Relaxed structures from a DFT study of these cases:
- interstitial N in WC (P-6m2); N takes a site of C and pushes that atom out
- a neutral C vacancy in WC (P-6m2)
- N trapped at a vacancy of C in WC (P-6m2)
- a neutral W vacancy in WC (P-6m2)
- N trapped at a vacancy of W in WC (P-6m2)
- N migration by the interstitial mechanism in WC (P-6m2); at rest N takes a site of C and pushes that atom out

They can include metastable forms, forms that only their symmetry keeps from distorting, and reference structures, such as a clean host or a free molecule. Many lattices were held, and may come from another functional. Learned potentials proposed many of the starting structures, and made any amorphous part.

A supercell (64 C, 1 N and 64 W atoms), relaxed in r2SCAN:
129
Lattice="0 0 11.3592 11.6671 0 0 -5.8336 10.104 0" pbc="T T T"
W 2.916 0 0.002
W 5.834 0 0.001
W 8.754 0 0.001
W 4.387 2.526 0.001
W 7.281 2.526 0
W 0.002 5.049 0.001
W -2.922 5.062 0
W 2.923 5.062 0
W -4.37 7.568 0.001
W -1.458 7.577 0.001
W 1.46 7.577 0.001
W 4.37 7.567 0
C 0.005 1.681 0.793
C 2.904 1.706 1.422
C 5.834 1.688 1.42
C 8.764 1.706 1.422
C -1.471 4.187 1.422
C 1.472 4.189 1.422
C 4.38 4.213 1.421
C 7.287 4.212 1.421
C -2.921 6.733 1.42
C -0.001 6.737 1.42
C 2.92 6.734 1.42
C 5.833 6.73 1.421
C -4.401 9.262 1.422
C -1.458 9.261 1.419
C 1.456 9.262 1.42
C 4.401 9.26 1.422
N 0.004 1.682 2.068
W 5.834 0 2.839
W 4.384 2.525 2.84
W 7.284 2.525 2.84
W -2.92 5.059 2.84
W 0.002 5.052 2.839
W 2.921 5.059 2.84
W 5.834 5.051 2.843
W -4.371 7.57 2.84
W -1.458 7.577 2.839
W 1.46 7.577 2.838
W 4.371 7.57 2.84
W -2.915 10.103 2.838
W 2.917 10.102 2.839
W 1.522 2.563 2.936
W 10.146 2.562 2.934
W 5.833 10.03 2.936
C 2.939 1.682 4.28
C 5.834 1.684 4.262
C 8.729 1.682 4.28
C -1.468 4.229 4.28
C 1.468 4.229 4.281
C 4.38 4.212 4.263
C 7.287 4.213 4.262
C -2.917 6.735 4.262
C 0.001 6.736 4.256
C 2.918 6.735 4.263
C 5.834 6.73 4.263
C -4.363 9.243 4.28
C 4.363 9.244 4.281
C -1.457 9.261 4.256
C 1.458 9.261 4.256
C 0 1.684 4.355
W 1.466 2.529 5.705
W 4.382 2.527 5.683
W 7.286 2.527 5.683
W 10.202 2.529 5.705
W 0 5.058 5.683
W 2.922 5.056 5.684
W 5.834 5.051 5.679
W 8.746 5.057 5.683
W -1.457 7.578 5.679
W 1.459 7.578 5.679
W 4.374 7.571 5.684
W 7.294 7.571 5.683
W -2.911 10.1 5.684
W 0.001 10.103 5.679
W 2.912 10.1 5.683
W 5.834 10.095 5.705
C 0 1.684 7.1
C 2.928 1.682 7.1
C 5.834 1.681 7.099
C 8.74 1.682 7.1
C -1.462 4.219 7.1
C 1.462 4.22 7.1
C 4.377 4.21 7.099
C 7.29 4.211 7.099
C -2.914 6.737 7.099
C 0 6.739 7.099
C 2.915 6.737 7.099
C 5.834 6.734 7.099
C -4.368 9.253 7.1
C -1.456 9.26 7.099
C 1.456 9.26 7.099
C 4.368 9.253 7.1
W 1.464 2.528 8.497
W 4.382 2.527 8.516
W 7.286 2.526 8.516
W 10.205 2.528 8.497
W -2.92 5.057 8.516
W 0 5.06 8.514
W 2.922 5.057 8.516
W 5.834 5.051 8.52
W -4.372 7.571 8.516
W -1.457 7.577 8.52
W 1.459 7.578 8.52
W 4.373 7.571 8.516
W -2.909 10.099 8.514
W 0.001 10.103 8.52
W 2.91 10.099 8.514
W 5.834 10.098 8.497
C 0 1.684 9.864
C 2.942 1.677 9.913
C 5.834 1.684 9.937
C 8.726 1.677 9.913
C -1.465 4.235 9.913
C 1.465 4.235 9.912
C 4.38 4.213 9.937
C 7.287 4.212 9.937
C -2.917 6.736 9.937
C 0 6.737 9.944
C 2.917 6.735 9.937
C 5.834 6.73 9.937
C -4.357 9.243 9.913
C 4.356 9.243 9.912
C -1.457 9.261 9.944
C 1.458 9.261 9.943
W 1.532 2.57 11.261
W 10.136 2.568 11.264
W 5.832 10.018 11.261
W 5.834 5.051 11.357

A supercell (64 C, 1 N and 64 W atoms), relaxed in r2SCAN:
129
Lattice="0 0 11.3592 11.6671 0 0 -5.8336 10.104 0" pbc="T T T"
W 5.837 0 0
W 1.452 2.525 0
W 1.46 7.581 0
C 2.923 1.678 1.416
C 5.832 1.684 1.416
C 8.738 1.681 1.406
C -1.472 4.234 1.416
C 1.455 4.227 1.418
C 4.373 4.21 1.414
C 7.284 4.216 1.416
C -2.918 6.734 1.414
C 0.003 6.737 1.426
C 2.914 6.735 1.416
C 5.829 6.728 1.412
C -4.364 9.239 1.411
C -1.456 9.261 1.422
C 1.464 9.265 1.425
C 4.364 9.25 1.403
C -0.013 1.68 1.451
W 5.841 0.002 2.84
W 8.768 0.011 2.842
W 4.383 2.528 2.837
W 7.278 2.531 2.837
W 1.496 2.551 2.815
W 10.128 2.599 2.795
W 5.829 5.049 2.837
W 0.001 5.078 2.832
W 2.922 5.059 2.837
W 8.729 5.074 2.829
W -1.455 7.579 2.839
W 1.463 7.583 2.84
W 4.371 7.561 2.837
W 7.299 7.55 2.834
W 5.855 9.992 2.802
W -2.898 10.091 2.837
C 0.475 1.224 4.26
C 2.953 1.694 4.26
C 5.834 1.688 4.26
C 8.745 1.722 4.26
C -0.155 2.361 4.26
C 1.486 4.247 4.26
C 4.376 4.212 4.26
C 7.28 4.217 4.26
N -1.527 4.309 4.26
C -2.919 6.732 4.26
C -0.001 6.746 4.26
C 2.918 6.735 4.26
C 5.83 6.719 4.26
C -4.333 9.172 4.26
C 4.4 9.238 4.26
C -1.448 9.256 4.26
C 1.476 9.271 4.26
W 5.841 0.002 5.68
W 8.768 0.011 5.677
W 4.383 2.528 5.683
W 7.278 2.532 5.683
W 1.496 2.551 5.705
W 10.128 2.599 5.725
W 5.829 5.049 5.682
W 0 5.078 5.688
W 2.922 5.059 5.683
W 8.729 5.074 5.69
W -1.455 7.579 5.681
W 1.463 7.583 5.68
W 4.371 7.561 5.682
W 7.299 7.55 5.686
W 5.855 9.992 5.718
W -2.898 10.09 5.683
C -0.013 1.68 7.068
C 2.924 1.678 7.104
C 5.832 1.684 7.103
C 8.738 1.681 7.113
C -1.473 4.234 7.104
C 1.455 4.227 7.101
C 4.373 4.21 7.106
C 7.284 4.216 7.103
C -2.918 6.734 7.106
C 0.003 6.737 7.094
C 2.914 6.735 7.103
C 5.829 6.728 7.107
C -4.364 9.239 7.109
C -1.456 9.261 7.098
C 1.464 9.265 7.095
C 4.364 9.25 7.117
W 0 0 8.523
W 5.837 0 8.52
W 8.752 0.001 8.521
W -1.458 2.527 8.524
W 1.452 2.525 8.52
W 4.373 2.525 8.522
W 7.288 2.528 8.524
W 5.829 5.05 8.522
W 0 5.057 8.524
W 2.915 5.051 8.523
W 8.746 5.056 8.525
W -1.458 7.577 8.521
W 1.46 7.581 8.52
W 4.373 7.573 8.524
W 7.292 7.572 8.525
W -2.915 10.101 8.524
C -0.001 1.685 9.939
C 2.912 1.684 9.939
C 5.832 1.684 9.939
C 8.751 1.69 9.939
C -1.459 4.214 9.939
C 1.456 4.208 9.939
C 4.37 4.208 9.939
C 7.289 4.211 9.939
C -2.915 6.738 9.939
C 0.002 6.738 9.939
C 2.915 6.736 9.939
C 5.832 6.734 9.939
C -4.375 9.26 9.939
C -1.457 9.263 9.939
C 1.461 9.265 9.939
C 4.378 9.261 9.939
W 0 0 11.356
W 8.752 0.001 11.357
W -1.458 2.527 11.355
W 4.373 2.526 11.357
W 7.288 2.528 11.355
W 5.829 5.05 11.357
W 0 5.057 11.355
W 2.915 5.051 11.356
W 8.746 5.056 11.354
W -1.458 7.577 11.358
W 4.373 7.573 11.356
W 7.292 7.572 11.354
W -2.915 10.101 11.355

A supercell (64 C, 1 N and 64 W atoms), relaxed in r2SCAN:
129
Lattice="0 0 11.3592 11.6671 0 0 -5.8336 10.104 0" pbc="T T T"
W 5.86 0 0
W 8.725 0 0
W 4.379 2.528 0
W 7.292 2.53 0
W 10.205 2.527 0
W 1.459 2.702 0
W 5.838 5.048 0
W 8.746 5.048 0
W -0.013 5.073 0
W 2.931 5.073 0
W -1.446 7.554 0
W 1.459 7.577 0
W 4.363 7.554 0
W 7.292 7.572 0
W -2.765 10.016 0
W 5.681 10.014 0
C 5.839 1.688 1.423
C 8.744 1.688 1.423
C -1.466 4.212 1.423
C 4.382 4.212 1.423
C 7.292 4.209 1.421
C 1.458 4.263 1.445
C -2.918 6.728 1.423
C 0.001 6.737 1.427
C 2.915 6.736 1.427
C 5.834 6.728 1.423
C -1.413 9.235 1.444
C 4.329 9.235 1.445
C 1.458 9.259 1.427
C -0.056 1.716 1.471
C 2.973 1.716 1.472
C -4.376 9.196 1.472
W 5.841 -0.001 2.847
W 1.459 2.531 2.838
W 4.394 2.537 2.848
W 7.292 2.527 2.84
W 10.19 2.536 2.848
W 5.836 5.05 2.841
W 8.749 5.05 2.84
W -0.003 5.057 2.846
W 2.921 5.057 2.847
W -1.455 7.571 2.847
W 1.459 7.577 2.845
W 4.372 7.571 2.847
W 7.292 7.555 2.848
W -2.912 10.1 2.838
W 2.91 10.103 2.846
W 5.829 10.1 2.838
C 0.001 1.682 4.256
C 2.914 1.682 4.256
C 5.835 1.685 4.266
C 8.748 1.685 4.266
C -1.462 4.21 4.266
C 1.458 4.215 4.262
C 4.378 4.211 4.266
C 7.292 4.209 4.261
C -2.917 6.732 4.266
C 0 6.736 4.262
C 2.916 6.736 4.263
C 5.834 6.732 4.266
C -4.376 9.264 4.256
C -1.454 9.258 4.262
C 1.458 9.261 4.262
C 4.37 9.258 4.262
W 0.002 0 5.679
W 2.915 0 5.679
W -1.458 2.525 5.679
W 1.459 2.523 5.679
W 4.375 2.525 5.679
W 7.292 2.525 5.679
W -2.916 5.051 5.679
W 0.001 5.051 5.679
W 2.917 5.05 5.679
W 5.834 5.051 5.679
W -4.375 7.577 5.679
W -1.458 7.578 5.679
W 1.458 7.577 5.679
W 4.376 7.577 5.679
W 0 10.103 5.679
W 2.918 10.103 5.679
C 0.001 1.682 7.103
C 2.914 1.682 7.103
C 5.835 1.685 7.093
C 8.748 1.685 7.093
C -1.462 4.21 7.093
C 1.458 4.215 7.097
C 4.378 4.211 7.093
C 7.292 4.209 7.098
C -2.918 6.732 7.093
C 0 6.736 7.096
C 2.916 6.736 7.096
C 5.834 6.732 7.093
C -4.376 9.264 7.103
C -1.454 9.258 7.097
C 1.458 9.261 7.096
C 4.37 9.258 7.096
W 5.841 -0.001 8.512
W 1.459 2.531 8.521
W 4.394 2.537 8.511
W 7.292 2.527 8.518
W 10.19 2.536 8.511
W 5.836 5.05 8.518
W 8.749 5.05 8.518
W -0.003 5.057 8.512
W 2.92 5.057 8.512
W -1.455 7.571 8.512
W 1.459 7.577 8.513
W 4.372 7.571 8.512
W 7.292 7.555 8.511
W -2.912 10.1 8.521
W 2.91 10.103 8.512
W 5.829 10.1 8.521
C -0.056 1.715 9.888
C 2.972 1.716 9.887
C 5.839 1.689 9.936
C 8.744 1.688 9.936
C -1.466 4.212 9.936
C 4.382 4.212 9.936
C 7.292 4.209 9.938
C 1.458 4.262 9.914
C -2.919 6.728 9.936
C 0.001 6.737 9.932
C 2.915 6.736 9.931
C 5.835 6.728 9.936
C -4.376 9.196 9.887
C -1.413 9.235 9.915
C 4.329 9.235 9.914
C 1.457 9.259 9.932
N 1.458 0.842 11.358

A supercell (64 C, 1 N and 64 W atoms), relaxed in r2SCAN:
129
Lattice="0 0 11.3592 11.6671 0 0 -5.8336 10.104 0" pbc="T T T"
W 0.003 5.035 0.003
W -1.459 7.572 -0.001
W 1.455 7.572 -0.001
N -0.627 1.474 1.42
C 0.651 1.558 1.42
C 3.012 1.695 1.42
C 5.837 1.688 1.42
C 8.659 1.684 1.42
C -1.483 4.196 1.42
C 1.503 4.214 1.42
C 4.394 4.223 1.42
C 7.285 4.217 1.42
C -2.921 6.735 1.42
C -0.001 6.72 1.42
C 2.922 6.737 1.42
C 5.835 6.733 1.42
C -4.374 9.232 1.419
C 4.352 9.208 1.42
C -1.452 9.258 1.42
C 1.443 9.253 1.42
W 4.405 2.534 2.845
W 7.27 2.53 2.845
W 0.003 5.035 2.837
W 2.935 5.068 2.843
W 5.838 5.058 2.842
W 8.743 5.059 2.842
W -1.459 7.572 2.84
W 1.455 7.572 2.84
W 4.372 7.567 2.844
W 7.293 7.574 2.842
W -2.899 10.1 2.842
W -0.002 10.101 2.841
W 2.892 10.089 2.844
W 10.114 2.548 2.88
W 1.575 2.578 2.888
W 5.816 10.062 2.86
C -0.002 1.691 4.228
C 2.945 1.683 4.273
C 5.835 1.683 4.269
C 8.727 1.684 4.266
C -1.466 4.216 4.267
C 1.464 4.231 4.28
C 4.384 4.218 4.268
C 7.289 4.215 4.267
C -2.919 6.737 4.262
C -0.003 6.729 4.255
C 2.917 6.739 4.265
C 5.835 6.737 4.266
C -4.373 9.261 4.258
C -1.461 9.26 4.256
C 1.453 9.258 4.26
C 4.364 9.254 4.265
W -0.002 0.005 5.678
W -1.458 2.524 5.683
W 1.458 2.526 5.684
W 4.382 2.528 5.684
W 7.288 2.527 5.684
W -0.001 5.05 5.681
W -2.919 5.054 5.683
W 2.922 5.056 5.684
W 5.836 5.056 5.681
W -4.375 7.58 5.682
W -1.459 7.575 5.679
W 1.456 7.575 5.68
W 4.376 7.58 5.683
W -2.916 10.102 5.683
W -0.001 10.103 5.681
W 2.912 10.102 5.684
C -0.001 1.682 7.099
C 2.917 1.685 7.099
C 5.833 1.681 7.099
C 8.748 1.682 7.099
C -1.463 4.206 7.099
C 1.462 4.209 7.099
C 4.378 4.212 7.099
C 7.292 4.211 7.099
C -2.918 6.737 7.099
C -0.002 6.731 7.099
C 2.916 6.738 7.099
C 5.834 6.741 7.099
C -4.379 9.264 7.099
C -1.461 9.26 7.099
C 1.456 9.259 7.099
C 4.375 9.264 7.099
W -0.001 0.005 8.52
W -1.458 2.524 8.516
W 1.458 2.526 8.514
W 4.382 2.528 8.515
W 7.288 2.527 8.515
W -0.001 5.05 8.518
W -2.919 5.054 8.516
W 2.922 5.056 8.515
W 5.836 5.056 8.517
W -4.375 7.58 8.517
W -1.459 7.575 8.52
W 1.456 7.575 8.519
W 4.376 7.58 8.515
W -2.916 10.102 8.515
W -0.001 10.103 8.518
W 2.912 10.102 8.515
C 2.946 1.683 9.926
C 5.835 1.683 9.93
C 8.727 1.684 9.932
C -1.466 4.216 9.932
C 1.464 4.231 9.919
C 4.384 4.218 9.931
C 7.289 4.215 9.932
C -2.919 6.737 9.937
C -0.003 6.729 9.944
C 2.917 6.739 9.934
C 5.835 6.737 9.933
C -4.373 9.261 9.941
C -1.461 9.26 9.943
C 1.453 9.258 9.939
C 4.364 9.254 9.934
C -0.002 1.691 9.97
W 10.114 2.548 11.319
W 1.576 2.578 11.311
W 5.817 10.062 11.339
W 4.405 2.534 11.353
W 7.27 2.53 11.353
W 2.935 5.068 11.355
W 5.838 5.058 11.357
W 8.743 5.059 11.357
W 4.373 7.567 11.355
W 7.293 7.574 11.356
W -2.899 10.1 11.356
W -0.002 10.101 11.358
W 2.892 10.089 11.355

A supercell (64 C, 1 N and 64 W atoms), relaxed in r2SCAN:
129
Lattice="0 0 11.3592 11.6671 0 0 -5.8336 10.104 0" pbc="T T T"
W 5.827 0.005 0.002
W 4.392 2.538 0.005
W -1.467 7.579 0.002
W 7.289 7.556 0.005
W -2.881 10.082 0.048
N 1.23 0.972 0.328
C 0.164 1.588 1.321
C 5.851 1.692 1.425
C 8.778 1.68 1.409
C -1.442 4.186 1.409
C 4.395 4.219 1.423
C 7.307 4.2 1.419
C 1.473 4.268 1.437
C -2.916 6.715 1.425
C -0.007 6.743 1.422
C 2.909 6.739 1.429
C 5.835 6.713 1.423
C 4.332 9.218 1.437
C -1.457 9.26 1.426
C 1.447 9.262 1.422
C 3.023 1.739 1.498
C -4.37 9.141 1.498
W 5.838 0.001 2.845
W -1.443 2.516 2.841
W 7.31 2.522 2.837
W -2.906 5.037 2.837
W 5.845 5.044 2.842
W 0.001 5.051 2.838
W 2.928 5.062 2.845
W -1.458 7.572 2.845
W 1.453 7.58 2.843
W 4.371 7.561 2.845
W 2.917 10.102 2.838
W 1.493 2.541 2.852
W 4.414 2.54 2.857
W 7.298 7.536 2.857
W -2.911 10.1 2.852
W 5.837 10.065 2.852
C 0.015 1.674 4.238
C 8.763 1.689 4.249
C -1.458 4.194 4.249
C 2.925 1.686 4.265
C 5.847 1.681 4.266
C 1.467 4.219 4.255
C 4.383 4.215 4.27
C 7.302 4.203 4.259
C -2.909 6.724 4.266
C -0.002 6.734 4.259
C 2.914 6.736 4.261
C 5.832 6.725 4.27
C 4.371 9.248 4.255
C -4.374 9.252 4.265
C -1.459 9.261 4.264
C 1.459 9.262 4.259
W 2.914 0 5.689
W 5.832 0 5.681
W -1.451 2.52 5.673
W 1.462 2.525 5.678
W 4.38 2.526 5.685
W 7.298 2.523 5.677
W -2.912 5.046 5.677
W 5.84 5.047 5.679
W 0.003 5.05 5.676
W 2.92 5.053 5.677
W -1.461 7.578 5.681
W 1.455 7.579 5.676
W 4.375 7.573 5.677
W 7.293 7.572 5.685
W -5.832 10.099 5.678
W 2.919 10.101 5.676
C 0.001 1.682 7.095
C 2.913 1.684 7.106
C 5.833 1.684 7.097
C 8.748 1.681 7.085
C -1.458 4.211 7.085
C 1.457 4.216 7.09
C 4.379 4.211 7.095
C 7.296 4.206 7.096
C -2.918 6.734 7.097
C -0.006 6.74 7.094
C 2.912 6.738 7.091
C 5.833 6.73 7.095
C -4.378 9.264 7.106
C -1.465 9.265 7.106
C 1.451 9.263 7.094
C 4.368 9.258 7.09
W 2.904 0.006 8.539
W 5.825 0.002 8.519
W 1.455 2.536 8.515
W 4.38 2.533 8.518
W 7.291 2.524 8.516
W 10.194 2.533 8.501
W 5.839 5.047 8.515
W -2.917 5.052 8.516
W -0.007 5.066 8.504
W 2.922 5.065 8.502
W -1.465 7.583 8.519
W 1.45 7.582 8.511
W 4.366 7.565 8.502
W 7.287 7.568 8.518
W 2.9 10.101 8.504
W 5.822 10.1 8.515
C -0.065 1.72 9.871
C 2.942 1.72 9.917
C 5.832 1.689 9.938
C 8.741 1.683 9.933
C -1.463 4.216 9.933
C 4.385 4.22 9.933
C 7.298 4.205 9.935
C 1.456 4.291 9.892
C -2.923 6.733 9.938
C 2.906 6.741 9.922
C 5.829 6.721 9.933
C -0.012 6.752 9.932
C -4.395 9.22 9.917
C 4.303 9.222 9.892
C -1.463 9.263 9.941
C 1.438 9.263 9.932
W -1.438 2.513 11.328
W 1.511 2.765 11.314
W 5.651 9.937 11.314
W 7.302 2.523 11.356
W -2.91 5.043 11.356
W 5.847 5.043 11.358
W -0.011 5.084 11.353
W 2.947 5.093 11.354
W 4.354 7.53 11.354
W 1.448 7.583 11.357
W 2.883 10.096 11.353

A supercell (64 C, 1 N and 64 W atoms), relaxed in r2SCAN:
129
Lattice="0 0 11.3592 11.6671 0 0 -5.8336 10.104 0" pbc="T T T"
W 5.838 -0.001 0
W 8.75 0.008 0
W -1.461 2.532 0
W 1.457 2.513 0
W 4.375 2.515 0
W 7.293 2.532 0
W 0 5.049 0
W 2.916 5.04 0
W 5.832 5.049 0
W -2.917 5.06 0
W -1.458 7.576 0
W 1.462 7.577 0
W 4.372 7.577 0
W 7.289 7.574 0
W -2.917 10.093 -0.001
W 5.829 10.102 0
C -0.006 1.681 1.422
C 2.919 1.664 1.427
C 5.836 1.686 1.418
C 8.75 1.696 1.417
C -1.467 4.215 1.424
C 1.457 4.196 1.418
C 4.375 4.197 1.418
C 7.298 4.215 1.424
C -2.922 6.741 1.446
C 0.008 6.733 1.417
C 2.917 6.724 1.412
C 5.827 6.731 1.421
C -4.38 9.257 1.425
C -1.454 9.26 1.424
C 1.464 9.266 1.412
C 4.371 9.269 1.416
W 5.847 0.006 2.832
W 8.752 0.014 2.833
W 11.653 0.005 2.828
W -1.46 2.532 2.838
W 1.458 2.509 2.839
W 4.374 2.509 2.839
W 7.294 2.533 2.838
W 0.007 5.04 2.833
W 2.916 5.032 2.833
W 5.825 5.04 2.832
W -1.432 7.581 2.837
W 1.48 7.579 2.822
W 4.353 7.578 2.822
W 7.265 7.58 2.833
W -2.914 10.09 2.838
W -2.918 5.061 2.855
C 0.091 6.708 4.212
C 2.915 6.718 4.235
C 5.737 6.709 4.21
N -4.436 9.275 4.218
C -1.403 9.276 4.23
C 1.485 9.275 4.248
C 4.353 9.274 4.247
C 2.915 1.638 4.272
C -0.008 1.679 4.256
C 5.842 1.684 4.255
C 8.751 1.699 4.254
C -1.457 4.216 4.267
C 1.465 4.183 4.257
C 4.367 4.183 4.256
C 7.287 4.216 4.266
C -2.922 6.814 4.339
W 5.87 0.017 5.679
W 8.751 0.023 5.679
W 11.63 0.015 5.685
W -1.457 2.533 5.679
W 1.462 2.496 5.679
W 4.37 2.497 5.679
W 7.291 2.534 5.679
W 0.032 5.026 5.679
W 2.915 5.027 5.679
W 5.798 5.024 5.679
W 8.748 5.024 5.68
W -1.094 7.579 5.678
W 1.548 7.591 5.679
W 4.281 7.591 5.679
W 6.912 7.56 5.688
C -2.925 7.659 5.685
W -2.91 10.052 5.686
C -2.919 6.81 7.02
C 2.918 1.639 7.083
C -0.012 1.68 7.098
C 5.842 1.685 7.103
C 8.75 1.699 7.104
C -1.457 4.216 7.091
C 1.465 4.182 7.102
C 4.365 4.183 7.102
C 7.287 4.216 7.092
C 0.091 6.709 7.145
C 2.916 6.719 7.123
C 5.742 6.699 7.144
C -4.434 9.274 7.12
C -1.402 9.282 7.122
C 1.485 9.274 7.11
C 4.349 9.276 7.106
W 5.848 0.007 8.526
W 8.75 0.014 8.525
W 11.653 0.005 8.526
W -1.46 2.533 8.52
W 1.458 2.508 8.52
W 4.374 2.509 8.52
W 7.294 2.533 8.521
W 0.007 5.04 8.525
W 2.916 5.032 8.526
W 5.824 5.038 8.527
W -2.917 5.061 8.504
W -1.433 7.582 8.522
W 1.48 7.578 8.536
W 4.354 7.578 8.537
W 7.264 7.579 8.522
W -2.918 10.086 8.513
C -0.003 1.684 9.941
C 2.916 1.666 9.935
C 5.835 1.685 9.941
C 8.75 1.695 9.942
C -1.466 4.215 9.935
C 1.456 4.197 9.941
C 4.374 4.197 9.941
C 7.298 4.215 9.935
C -2.918 6.742 9.918
C 0.009 6.733 9.942
C 2.917 6.724 9.947
C 5.823 6.732 9.943
C -4.381 9.256 9.939
C -1.454 9.257 9.939
C 1.463 9.265 9.947
C 4.37 9.265 9.947

A supercell (64 C, 1 N and 64 W atoms), relaxed in r2SCAN:
129
Lattice="0 0 11.3592 11.6671 0 0 -5.8336 10.104 0" pbc="T T T"
W -0.001 0 0
W 2.916 -0.001 -0.001
W 5.833 0 0
W 8.75 0 0
W 1.458 2.525 0
W 4.375 2.526 -0.001
W 7.292 2.526 0
W 10.207 2.526 0
W -2.918 5.054 0
W -0.002 5.052 0
W 2.917 5.052 0
W 5.835 5.053 -0.001
W -1.462 7.578 0
W 1.458 7.578 0
W 4.376 7.579 -0.001
C -0.002 1.681 1.42
C 2.918 1.679 1.424
C 5.831 1.685 1.416
C 8.749 1.684 1.415
C -1.457 4.207 1.421
C 1.455 4.21 1.421
C 4.378 4.211 1.421
C 7.288 4.207 1.42
C -2.922 6.735 1.449
C 0.001 6.736 1.421
C 2.917 6.734 1.416
C 5.833 6.734 1.424
C -4.377 9.266 1.426
C -1.46 9.27 1.423
C 1.458 9.263 1.415
C 4.375 9.267 1.419
W 2.919 0.006 2.83
W 5.837 0.007 2.831
W 8.75 0 2.832
W 11.659 0.007 2.828
W 1.458 2.525 2.837
W 4.374 2.526 2.837
W 7.288 2.517 2.831
W 10.211 2.516 2.832
W 5.832 5.05 2.837
W 8.749 5.03 2.838
W 0.001 5.05 2.838
W 2.917 5.051 2.837
W -1.442 7.59 2.839
W 1.466 7.58 2.832
W 4.366 7.58 2.832
W 7.272 7.587 2.832
C 0.001 1.68 4.249
C 5.832 1.684 4.247
C 8.748 1.67 4.25
C -2.921 6.739 4.199
C 2.916 6.737 4.248
C 1.468 9.271 4.25
C 4.366 9.271 4.249
C 2.913 1.683 4.261
C -1.452 4.169 4.255
C 1.459 4.208 4.261
C 4.373 4.208 4.261
C 7.282 4.168 4.253
C 0.035 6.749 4.255
C 5.794 6.752 4.254
N -4.41 9.288 4.253
C -1.436 9.291 4.253
W 2.918 0.016 5.684
W 5.859 0.036 5.679
W 8.75 0 5.679
W 11.636 0.037 5.685
W 1.458 2.525 5.679
W 4.374 2.526 5.679
W 7.273 2.483 5.679
W 10.223 2.483 5.679
W 8.746 4.805 5.679
W 0.011 5.044 5.679
W 5.823 5.046 5.678
W 2.917 5.05 5.679
C -2.909 6.726 5.681
W 1.5 7.585 5.679
W 4.333 7.585 5.679
W -1.251 7.703 5.68
W 7.082 7.694 5.684
C -0.004 1.681 7.107
C 2.918 1.684 7.093
C 5.832 1.684 7.111
C 8.747 1.67 7.109
C -1.452 4.17 7.104
C 1.459 4.208 7.097
C 4.373 4.209 7.097
C 7.282 4.168 7.105
C 0.036 6.749 7.104
C 2.917 6.737 7.11
C 5.801 6.748 7.096
C -4.407 9.293 7.098
C -1.431 9.296 7.103
C 1.468 9.271 7.108
C 4.362 9.273 7.107
C -2.918 6.737 7.163
W 2.917 0.004 8.522
W 5.838 0.007 8.528
W 8.749 0 8.526
W 11.661 0.008 8.527
W 1.458 2.525 8.522
W 4.374 2.526 8.521
W 7.288 2.518 8.528
W 10.21 2.518 8.527
W 8.75 5.029 8.521
W 0.001 5.05 8.521
W 2.917 5.051 8.521
W 5.832 5.05 8.521
W -1.441 7.59 8.521
W 1.467 7.58 8.527
W 4.367 7.58 8.526
W 7.273 7.59 8.519
C 0.001 1.685 9.943
C 2.916 1.681 9.938
C 5.831 1.685 9.943
C 8.749 1.684 9.944
C -1.457 4.208 9.939
C 1.455 4.211 9.938
C 4.377 4.212 9.938
C 7.288 4.208 9.939
C -2.918 6.737 9.913
C 0.002 6.735 9.939
C 2.917 6.735 9.943
C 5.83 6.736 9.938
C -4.377 9.266 9.939
C -1.46 9.266 9.94
C 1.458 9.262 9.944
C 4.374 9.262 9.944
W -4.374 7.577 11.358
